Calculated properties

crystal, symmetry, method, result
trigonal lead metaantimonate, #162, r2SCAN, high-frequency dielectric constant ε∞ (r2SCAN) 4.10
monoclinic Na3AgMgTeO6, #5, r2SCAN, modulus of elasticity in shear 39 GPa; Young's modulus 103 GPa
monoclinic Na4Pd2O, #15, PBEsol, formation energy from the elements -0.5 eV per atom
tetragonal Zr4Mo, #87, r2SCAN, formation energy from the elements 0.0 eV per atom